First-principles data

## shorted FeCAP made of (001)-oriented Pca21 Hf0.5Zr0.5O2 and (111)-oriented, nitrogen-terminated TiN electrodes, 8 cation planes thick, ordered alloy, rock-salt TiN strained to fit the film, abrupt single-domain model, polarization counted from cubic fluorite, with 1 O removed for each outermost cation at its top interface, polarized away from the top interface, at the interface that the polarization points away from
r²SCAN+rVV10 results
remark: not checked against measurements
areal density of contacts from the film's Hf to the electrode's N: 8.8 per nm²
shortest length of contacts from the film's Hf to the electrode's N: 2.12 Å
mean length of contacts from the film's Hf to the electrode's N: 2.35 Å
areal density of contacts from the film's Zr to the electrode's N: 8.8 per nm²
shortest length of contacts from the film's Zr to the electrode's N: 2.13 Å
mean length of contacts from the film's Zr to the electrode's N: 2.36 Å